Calculated properties

r²SCAN+rVV10 run on TiSi2 (001) [Fddd]/orthorhombic Pd3B (010) stack finished: work of separation per unit area = 3.54 J m⁻², d_min (film–substrate) = 2.36 Å, contact potential = -0.75 eV
r²SCAN+rVV10 run on hexagonal YInO3 (11-20)/trigonal PtS2 (0001) stack finished: work of separation per unit area = 0.45 J m⁻², d_min (film–substrate) = 2.64 Å, interface dipole barrier = 0.31 eV